Computed values

O3-NaCrO2 (space group R-3m), -3% uniaxial strain along [1-100]
functional: DFT-PBEsol
remark: not the ground state
average transverse strain: 0.741 %

ordered KTa₀.₅Nb₀.₅O₃ (space group P4/mmm), ε_[001] = -2.4%, uniaxial
functional: DFT-PBE
average transverse strain: 0.394 %

CoFeSi₄ (space group R3̄m), ε_[11̄00] = +1.2%, uniaxial
functional: DFT-PBEsol
average transverse strain: -0.449 %

SnGe4SeTe4 (space group R3m), +1.5% uniaxial strain along [0001]
functional: DFT-PBEsol
average transverse strain: -0.343 %

FeMnLi₂O₄ (space group I4̄m2), ε_[110] = -1%, uniaxial
functional: DFT-PBE
average transverse strain: 0.230 %

AsI₃ (space group R3̄), ε_[11̄00] = -1%, uniaxial
functional: r2SCAN+D3(BJ)
average transverse strain: 0.125 %

high quartz (SiO₂), ε_[0001] = +0.5%, uniaxial
functional: DFT (r2SCAN)
average transverse strain: -0.207 %

Sc3InN4 (space group R-3m), -1.5% uniaxial strain along [0001]
functional: DFT-PBEsol
average transverse strain: 0.306 %